{"formula": "hexagonal GaN", "case": "iron–boron defect pair (Fe_Ga–B_Ga), charge +1, spin 3, about C1 symmetry, nucleus: Ga with 4 N at 1.93 to 1.95 Å, 3.16 Å from the atom with the most spin", "xc": "PBEsol on HSE06 geometries", "remark": "a state with opposed spins is lower; not HSE06's ground state", "CQ(⁶⁹Ga) [MHz]": 9.39, "spin density integrated over the atom's Voronoi cell [electrons]": 0.013}